| Formula | Space group | System | Method | Remark | Result | expt. |
|---|---|---|---|---|---|---|
| cubic BaLaNi2S6 | Fm-3m | in the CaLaNi2S6 lattice | GGA-PBEsol | - | electronic density of states near the Fermi level (within about 0.2 eV) 0.647 states/eV per atom; largest local magnetic moment (spin contribution) 0.000 μ_B | - |
| hexagonal NbSeTe | P-6m2 | - | PBE+D3(BJ) | - | V/N 23 Å^3/atom | - |
| Ga3Al3P5As | P3m1 | +1% biaxial strain in the (0001) plane | GFN1-xTB (tight binding) | - | ΔE vs. the undeformed cell 1.974 meV/atom; mean biaxial stress (tension positive) 1.424 GPa | - |
| rhombohedral TiNbCSi | R3m | at 6 GPa | r²SCAN | - | V/N 13 Å^3/atom | - |
| rhombohedral Y3InN4 | R-3m | -2.4% [0001] uniaxial strain | r²SCAN | - | V/N 14 Å^3/atom | - |
| monoclinic AgCoHf2F11 | C2/m | - | PBE+U | - | ΔEf -3.4 eV/atom | - |
| Ba4NiNbO8 | Cmmm | - | PBE+U | - | largest local magnetic moment (spin contribution) 1.490 μ_B | - |
| orthorhombic HgMg2SeTe2 | Imm2 | - | GGA-PBEsol | - | V/N 32 Å^3/atom | - |
| hexagonal Mg4MnRh | P6222 | - | GGA-PBE | - | cell parameter a 5.386 Å; length of lattice vector c 13.78 Å | - |
| orthorhombic Ba2ZrTiO6 | Amm2 | +1.5% (001) biaxial strain | GGA-PBEsol | - | V/N 14 Å^3/atom | - |
| Al2SbCl | R-3m | - | GGA-PBEsol | - | ρ_calc 3.774 g/cm3; average nearest-neighbor distance 2.825 Å; cell parameter a 4.136 Å; length of lattice vector c 18.81 Å; ⟨d⟩ from the Al site to its 6 NNs 2.859 Å | - |
| FeSe | Pnma | - | rev-vdW-DF2 | - | ρ_calc 8.015 g/cm3; average nearest-neighbor distance 2.334 Å; cell parameter a 5.382 Å; b lattice parameter 3.534 Å; length of lattice vector c 5.874 Å; closest interatomic contact involving iron 2.334 Å | FeSe (P4/nmm): density 6.7 g/cm³ (300 K) |
| Ge3Si3N8 | C2 | +4.5% biaxial strain in the (100) plane | PBE0@PBE | - | calculated E_gap 4.7 eV | - |
| cubic sodium metatantalate | - | +3% (001) biaxial strain | r²SCAN | doubtful | conduction-band effective mass 0.44 m₀ | - |
| rhombohedral InGaAl2O6 | R3 | -1.2% (0001) biaxial strain | GGA-PBE | - | conduction-band effective mass 0.30 m₀ | - |
| hexagonal Ir4GeSi | P-6m2 | at 6 GPa | r²SCAN | - | electronic density of states near the Fermi level (within about 0.2 eV) 0.446 states/eV per atom | - |